{"formula": "Pd6RhV2", "sg": "C2/m, no. 12", "xc": "r2SCAN", "bulk modulus B [GPa]": 185}
{"formula": "KTlBeF6", "sg": "P21/m", "xc": "r2SCAN", "effective hole mass parallel to b [m_0]": 7.8, "m* of holes at 7° from the a-axis [m_0]": 8.6, "m* of holes at 7° from the normal to (001) [m_0]": 20}